1. low-density a-InGaZnO4 model with ρ = 4.75 g·cm⁻³, Ga atom (with a share of the trapped electrons; neighbours O at 1.89, 1.90 and 2.03 Å; nearest metal In at 2.71 Å; 2.91 Å from the defect) at an O vacancy holding one H (charge -1; as H on metal; the missing O was bonded to 2 Ga and 1 Zn; nearest metals Zn at 1.7 Å, Ga at 1.7 Å, Ga at 2.9 Å, Ga at 3.5 Å and In at 3.8 Å): r2SCAN (remark: such values missed their lab check; a learned potential made the glass; metals trap two of the electrons, and in HSE06 such forms are almost never as stable as charge +1; the sign means little, as η is near 1) quadrupole coupling C_Q of ⁷¹Ga 17.8 MHz, field-gradient asymmetry η 0.89
2. amorphous Ga-Zn oxide (Ga:Zn = 2:1), Ga atom (bonded to 5 O; 3.71 Å from the defect) at interstitial H (charge -1; as H on metal; nearest metals Ga at 1.6 Å, Zn at 1.8 Å, Ga at 2.9 Å, Ga at 3.2 Å and Zn at 3.2 Å): r2SCAN (remark: such values missed their lab check; a learned potential made the glass; usually not the lowest form at this charge; includes a lasting rearrangement of the glass) quadrupole coupling C_Q of ⁷¹Ga -13.5 MHz, field-gradient asymmetry η 0.64
3. amorphous Ga2O3, Ga atom (bonded to 5 O; 2.54 Å from the defect) at interstitial H (charge -1; as a hydroxyl; nearest metals Ga at 2.0 Å, Ga at 2.5 Å, Ga at 2.5 Å, Ga at 3.1 Å and Ga at 3.7 Å): LAK on r2SCAN geometries (remark: such values missed their lab check; a learned potential made the glass; metals trap two of the electrons, and in HSE06 such forms are almost never as stable as charge +1) quadrupole coupling C_Q of ⁷¹Ga 19.6 MHz